* Si(100)-(2×1), with one F on each dimer atom, etch step F2(g) → F (on a further Ge and a further Si) + F (on a further Si), with the surface's Ge-Si parted (the first reaction of F2 near the Si-Ge back bond of (*Ge)SiF3; once the site has reacted with 2 F2; Ge in place of three of the site's Si neighbours), 1.18 nm² cell: r²SCAN+rVV10 (remark: the saddle may be that of another motion) F–F distance at the saddle point, bond broken by the reaction 1.41 angstrom, lower limit of the imaginary vibrational frequency at the transition state 52 1/cm
* F-terminated Si₀.₅Ge₀.₅(100)-(2×1) surface with one F per dimer atom, etch step F2(g) → F (on a further Ge) + F (on a further Si), with the surface's Si-Ge and Ge-F parted (the first reaction of F2 near the Si-Si back bond of (*Si)SiF3; once the site has reacted with 2 F2), bonded neighbors of one Si in the initial state: Si (2.34 Å), Si (2.36 Å), Si (2.38 Å), Ge (2.40 Å), lateral cell area 1.22 nm²: r²SCAN+rVV10 (remark: one random arrangement of the alloy; the saddle may be that of another motion) F–F distance at the saddle point, bond broken by the reaction 1.41 angstrom, lower limit of the imaginary vibrational frequency at the transition state 68 1/cm